DFT results

compound  symmetry  system  theory  remark  result  experiment
GaIn3N2As2  #38  neutral missing indium atom (V_In) (site 1 of 2), 32-atom cell  LDA  -  density of states within about 0.4 eV of the Fermi level 0.295 states/eV per atom  -
Ga3AlN3As  Cm  -  HSE12s  -  density of states within about 0.4 eV of the Fermi level 0.039 states/eV per atom  -
AuNiTe4  #10  -  BEEF-vdW  -  density of states within about 0.4 eV of the Fermi level 0.539 states/eV per atom  -
VW3S5Se3  #156  -  HSE06+D3(BJ)  -  largest spin moment on one atom 1.206 μB  -
AlInB4N2Sb4  Cm  -  LDA  doubtful: it includes the strain energy of another functional's geometry  energy of mixing from AlB2NSb2 and InB2NSb2 in the P3m1 structure -15.09 meV/atom  -
RuV8(101) slab  #139  5.6 Å film  r2SCAN  -  work function 3.83 eV  -
InPd5Ge  #123  zinc incorporated on the palladium sublattice (Zn_Pd) (12-fold site), 1 in 20  PBEsol  -  density of states within about 0.4 eV of the Fermi level 0.248 states/eV per atom  -
SnW2S4Se2  #8  two-dimensional structure, 1 layer  HSE06@PBE  doubtful  electron affinity 4.76 eV  -
YCu2Si2  I4/mmm  (100) surface, 7.9 Å film  r2SCAN  -  work function 4.18 eV  -
Zn2SeTe  Cm  -  r2SCANh  -  calculated widest gap near the Fermi level 2.057 eV; calculated gap between filled and empty levels 2.057 eV  ZnSe0.5Te0.5 (alloy, F-43m): band gap = 2.12 eV
RuZrBa2O6  #139  -  PBEsol  -  density of states within about 0.4 eV of the Fermi level 0.297 states/eV per atom; spin polarisation near the Fermi level -56.82 %; largest spin moment on one atom 1.175 μB  -
chalcopyrite AlCuS2  -  chromium incorporated on the aluminum sublattice (Cr_Al), 1 in 10  LDA  -  net spin moment of the cell 3 μB; largest spin moment on one atom 3.293 μB  -
Ir4FeY2P3  #21  gold incorporated on the iridium sublattice (Au_Ir) (site 2 of 3), 1 in 12  MS0  doubtful: it includes the strain energy of another functional's geometry  substitution energy 1.79 eV  -
AlPS4  #12  two-dimensional structure, 2 layers  r2SCAN+D3(BJ)  -  hole mass (harmonic mean over directions) 1.054 m_e  -
Hf3S2SeTe3  P31m  neutral Te vacancy, 27-atom cell, from the pure elements  rVV10  -  defect formation energy 2.50 eV  -
CaFe4Sb12  Im-3  -  r2SCAN  -  density of states within about 0.4 eV of the Fermi level 0.426 states/eV per atom; spin polarisation near the Fermi level -81.93 %; largest spin moment on one atom 0.793 μB  -